DFT results

| Crystal | Space group | Case | Theory | Remark | Core-level Ta 4f binding-energy shift (relative to Ta on Hf's site at charge +1) [eV] | Initial-state part of the Ta 4f shift (relative to Ta on Hf's site at charge +1) [eV] | Final-state (screening) part of the Ta 4f shift (relative to Ta on Hf's site at charge +1) [eV] |
|---|---|---|---|---|---|---|---|
| HfZrO4 | Pc | Al on Hf's site next to Ta on Hf's site, polar orthorhombic phase, Hf and Zr in alternate (001) planes, charge 0, atom: Ta with 7 O at 1.93 to 2.25 Å, part of the defect | r2SCAN ΔSCF | such values missed their lab check, which had only other elements; the frozen core may make Ta's shifts 10 to 20% too large | -0.35 | -0.38 | 0.03 |